Simulation summary

Crystal & Symmetry & System & Functional & Optical constant n of the film at a wavelength of 193 nm & Film extinction coefficient at 193 nm \\
\hline
Ca3Ti2O7 & Cmc21 & gap: G0W0, wavelength: 193, period: 100, width: 30, height: 150 & r²SCAN with the gap of G0W0 from r²SCAN, with independent particles & 2.41 & 1.32 \\
hexagonal Y8Sc7Ga intermetallic & P-6m2 & gap: HSE06, wavelength: 193, period: 100, width: 30, height: 150 & r²SCAN, with independent particles & 1.04 & 1.60 \\
3C-carborundum & F-43m & gap: G0W0, wavelength: 193, period: 100, width: 30, height: 150 & r²SCAN with the gap of G0W0 from r²SCAN, with independent particles & 3.61 & 0.35 \\
Tl5Hg2Te5 & C2/m & gap: HSE06, wavelength: 193, period: 100, width: 30, height: 150 & r²SCAN, with independent particles & 0.95 & 1.69 \\
zinc-blende InAs & F-43m & gap: own, wavelength: 193, period: 100, width: 30, height: 150 & r²SCAN+rVV10, with independent particles & 1.21 & 2.46 \\
chalcopyrite silver aluminium diselenide & - & gap: HSE06, wavelength: 193, period: 100, width: 30, height: 300 & r²SCAN+rVV10 with the gap of HSE06, with independent particles & 2.40 & 1.55 \\
ZrAuGa & P-6m2 & gap: HSE06, wavelength: 193, period: 100, width: 30, height: 150 & PBEsol, with independent particles & 1.47 & 2.58 \\
monoclinic Sc2GeTe4 & C2/m & gap: G0W0, wavelength: 193, period: 100, width: 30, height: 150 & r²SCAN with the gap of G0W0 from r²SCAN, with independent particles & 1.17 & 1.79 \\
rhombohedral LiSbTe2 & R-3m & gap: own, wavelength: 193, period: 100, width: 30, height: 150 & r²SCAN+rVV10, with independent particles & 1.20 & 1.11 \\
cubic WZnSrBaO6 & F-43m & gap: G0W0, wavelength: 193, period: 100, width: 30, height: 150 & r²SCAN with the gap of G0W0 from r²SCAN, with independent particles & 2.77 & 1.17 \\
cubic Sc4CoZn3 intermetallic & Im-3m & gap: HSE06, wavelength: 193, period: 100, width: 30, height: 150 & r²SCAN, with independent particles & 1.78 & 2.28 \\